Simulation summary

Within DFT (LDA), Hf3N4Ti [Pm-3m] is found to have an average DOS within approximately ±0.2 eV of the Fermi level of 0.374 states/eV per atom.
Within GFN1-xTB (tight binding), NbSi3C2Ge2 [P3m1] is found to have an average DOS within approximately ±0.2 eV of the Fermi level of 0.685 states/eV per atom.
Within DFT-PBE, NTa [P-62m] is found to have an average DOS within approximately ±0.2 eV of the Fermi level of 0.091 states/eV per atom.
Within DFT (r2SCAN), AsINiPt [P3m1] is found to have an average DOS within approximately ±0.2 eV of the Fermi level of 0.593 states/eV per atom and an avg. Fermi velocity vF of 3.477 10⁵ m/s.